hexagonal Hg₃Li (P6₃/mmc, no. 194) (lattice parameters set to Hg₃Ga values) was studied in DFT-LDA, where its DOS within ~0.2 eV of EF equals 0.266 states/eV per atom.
Within DFT (PBEsol), orthorhombic Ru₂NiAl₃ (Cmmm, no. 65) (+1.5% (001) biaxial strain) (remark: doubtful: the average over energy may be far from the value at the Fermi level itself, and can even change the other way) is found to have a DOS within ~0.2 eV of EF of 0.294 states/eV per atom.
Within DFT (PBE), simple cubic Sn is found to have a DOS within ~0.2 eV of EF of 0.600 states/eV per atom, a ⟨vF⟩ of 13.14 10⁵ m/s, a Hill-averaged shear modulus GH of 13.89 GPa, a Young's modulus E in the Hill approximation of 37.73 GPa, a single-crystal elastic constant C11 of 100.1 GPa and a single-crystal elastic constant C12 of 16.42 GPa. As measured, Sn (tetragonal, I41/amd) has a shear modulus of 18.4 GPa. As measured, Sn (β (tetragonal), I41/amd) has a Young's modulus of 44 GPa.
Within DFT (PBE), hexagonal HfNbN₂ (P6̄m2, no. 187) is found to have a DOS within ~0.2 eV of EF of 0.348 states/eV per atom and a ⟨vF⟩ of 4.539 10⁵ m/s.